{"formula": "InGaZnO4 in a low-density amorphous state at 5.53 g/cm³", "case": "H atom (of a hydroxyl; nearest O at 1.033 and 1.51 Å; its O has Ga at 1.86 Å (which has 4 O), Ga at 1.90 Å (4 O)) at interstitial H (charge +1; as a hydroxyl; nearest metals Ga at 2.3 Å, Ga at 2.3 Å, Zn at 2.5 Å, In at 2.9 Å and In at 3.0 Å)", "xc": "HSE06 on r2SCAN geometries", "remark": "such values missed their lab check, which had only other elements; a learned potential made the glass; includes a lasting rearrangement of the glass", "NQCC C_Q for ²H [MHz]": 0.125, "η (EFG)": 0.28}
{"formula": "amorphous indium gallium zinc oxide with an atomic ratio of In:Ga:Zn = 3:1:1", "case": "H atom (of a hydroxyl; nearest O at 0.977 and 2.17 Å; its O has In at 2.28 Å (which has 6 O), In at 2.30 Å (6 O), In at 2.31 Å (6 O)) at interstitial H (charge +1; as a hydroxyl; nearest metals In at 2.6 Å, Zn at 2.7 Å, In at 2.7 Å, Ga at 2.7 Å and In at 2.8 Å)", "xc": "HSE06 on r2SCAN geometries", "remark": "such values missed their lab check, which had only other elements; a learned potential made the glass", "NQCC C_Q for ²H [MHz]": 0.266, "η (EFG)": 0.03}
{"formula": "amorphous indium gallium zinc oxide with an atomic ratio of In:Ga:Zn = 5:1:6", "case": "H atom (neighbours Ga at 1.65 Å (which has 3 O), In at 1.89 Å (4 O); nearest O at 2.75 and 2.76 Å) at an O vacancy holding one H (charge +1; as H on metal; the missing O was bonded to 1 In, 1 Ga and 1 Zn; nearest metals Ga at 1.8 Å, In at 2.0 Å, Zn at 2.8 Å, In at 3.4 Å and Zn at 3.7 Å)", "xc": "DFT-r2SCAN", "remark": "such values missed their lab check, which had only other elements; a learned potential made the glass", "NQCC C_Q for ²H [MHz]": 0.070, "η (EFG)": 0.34}
{"formula": "amorphous In-Ga-Zn oxide (In:Ga:Zn = 2:2:1)", "case": "H atom (neighbours Ga at 1.82 Å (which has 4 O), In at 1.86 Å (5 O); nearest O at 2.20 and 2.41 Å) at interstitial H (charge -1; as H on metal; nearest metals Ga at 1.8 Å, In at 1.9 Å, Ga at 2.8 Å, In at 3.1 Å and In at 3.3 Å)", "xc": "DFT-r2SCAN", "remark": "such values missed their lab check, which had only other elements; a learned potential made the glass; usually not the lowest form at this charge", "NQCC C_Q for ²H [MHz]": 0.042, "η (EFG)": 0.52}
{"formula": "amorphous indium gallium zinc oxide with an atomic ratio of In:Ga:Zn = 1:2:1", "case": "H atom (neighbours In at 1.82 Å (which has 5 O), In at 2.00 Å (5 O); nearest O at 2.74 and 2.76 Å) at an O vacancy holding two H (charge 0; as two H on metals; the missing O was bonded to 3 In; nearest metals In at 2.1 Å, In at 2.1 Å, In at 2.1 Å, Ga at 3.2 Å and Zn at 3.7 Å)", "xc": "LAK on r2SCAN geometries", "remark": "such values missed their lab check, which had only other elements; a learned potential made the glass", "NQCC C_Q for ²H [MHz]": 0.042, "η (EFG)": 0.75}
{"formula": "amorphous indium gallium zinc oxide with an atomic ratio of In:Ga:Zn = 3:1:2", "case": "H atom (neighbours Zn at 1.71 Å (which has 3 O), In at 2.07 Å (5 O); nearest O at 2.64 and 2.65 Å) at an O vacancy holding one H (charge +1; as H on metal; the missing O was bonded to 2 In, 1 Ga and 1 Zn; nearest metals Zn at 2.0 Å, In at 2.1 Å, Ga at 2.3 Å, In at 2.5 Å and Zn at 3.2 Å)", "xc": "LAK on r2SCAN geometries", "remark": "such values missed their lab check, which had only other elements; a learned potential made the glass", "NQCC C_Q for ²H [MHz]": 0.033, "η (EFG)": 0.68}
{"formula": "amorphous In-Ga-Zn oxide (In:Ga:Zn = 1:1:4)", "case": "H atom (neighbours Zn at 1.62 Å (which has 3 O), Zn at 1.71 Å (3 O); nearest O at 2.56 and 2.58 Å) at an O vacancy holding two H (charge 0; as two H on metals; the missing O was bonded to 1 In and 3 Zn; nearest metals Zn at 1.9 Å, Zn at 2.1 Å, Zn at 2.3 Å, In at 2.6 Å and Zn at 3.1 Å)", "xc": "LAK on r2SCAN geometries", "remark": "such values missed their lab check, which had only other elements; a learned potential made the glass", "NQCC C_Q for ²H [MHz]": 0.058, "η (EFG)": 0.64}
{"formula": "amorphous In-Ga-Zn oxide (In:Ga:Zn = 2:1:2)", "case": "H atom (of a hydroxyl; nearest O at 0.987 and 1.73 Å; its O has In at 2.12 Å (which has 6 O), In at 2.20 Å (5 O), Zn at 2.27 Å (5 O)) at interstitial H (charge -1; as a hydroxyl; nearest metals Zn at 2.6 Å, In at 2.7 Å, In at 2.7 Å, In at 2.8 Å and Zn at 3.0 Å)", "xc": "DFT-r2SCAN", "remark": "such values missed their lab check, which had only other elements; a learned potential made the glass; metals trap two of the electrons, and in HSE06 such forms are almost never as stable as charge +1; includes a lasting rearrangement of the glass", "NQCC C_Q for ²H [MHz]": 0.223, "η (EFG)": 0.05}
{"formula": "amorphous In-Zn mixed oxide with a molar In-to-Zn ratio of 1:1", "case": "H atom (of a hydroxyl; nearest O at 0.972 and 2.95 Å; its O has Zn at 2.17 Å (which has 5 O), In at 2.28 Å (6 O), In at 2.30 Å (6 O)) at interstitial H (charge -1; as a hydroxyl; nearest metals In at 2.3 Å, In at 2.7 Å, Zn at 2.8 Å, In at 2.8 Å and Zn at 3.0 Å)", "xc": "LAK on r2SCAN geometries", "remark": "such values missed their lab check, which had only other elements; a learned potential made the glass; it may ionize in a larger cell; metals trap two of the electrons, and in HSE06 such forms are almost never as stable as charge +1; includes a lasting rearrangement of the glass", "NQCC C_Q for ²H [MHz]": 0.291, "η (EFG)": 0.03}
{"formula": "amorphous In2O3", "case": "H atom (neighbours In at 1.91 Å (which has 5 O), In at 2.06 Å (5 O), In at 2.36 Å (5 O); nearest O at 2.76 and 2.78 Å) at an O vacancy holding one H (charge +1; as H on metal; the missing O was bonded to 4 In; nearest metals In at 1.9 Å, In at 2.2 Å, In at 2.3 Å, In at 2.5 Å and In at 3.7 Å)", "xc": "LAK on r2SCAN geometries", "remark": "such values missed their lab check, which had only other elements; a learned potential made the glass", "NQCC C_Q for ²H [MHz]": 0.052, "η (EFG)": 0.22}
{"formula": "amorphous In-Ga mixed oxide with a molar In-to-Ga ratio of 1:1", "case": "H atom (neighbours Ga at 1.59 Å (which has 4 O), In at 2.01 Å (5 O); nearest O at 2.37 and 2.54 Å) at an O vacancy holding one H (charge -1; as H on metal; the missing O was bonded to 3 In and 1 Ga; nearest metals Ga at 1.7 Å, In at 1.8 Å, In at 2.5 Å, Ga at 3.6 Å and Ga at 3.7 Å)", "xc": "DFT-r2SCAN", "remark": "such values missed their lab check, which had only other elements; a learned potential made the glass; metals trap two of the electrons, and in HSE06 such forms are almost never as stable as charge +1", "NQCC C_Q for ²H [MHz]": 0.075, "η (EFG)": 0.14}
{"formula": "amorphous In-Ga oxide (In:Ga = 3:1)", "case": "H atom (neighbours Ga at 1.58 Å (which has 3 O), In at 1.94 Å (5 O); nearest O at 2.50 and 2.75 Å) at an O vacancy holding one H (charge -1; as H on metal; the missing O was bonded to 1 In and 2 Ga; nearest metals Ga at 1.8 Å, In at 2.0 Å, Ga at 2.7 Å, Ga at 3.0 Å and Ga at 3.5 Å)", "xc": "DFT-r2SCAN", "remark": "such values missed their lab check, which had only other elements; a learned potential made the glass; it may ionize in a larger cell; metals trap two of the electrons, and in HSE06 such forms are almost never as stable as charge +1", "NQCC C_Q for ²H [MHz]": 0.094, "η (EFG)": 0.19}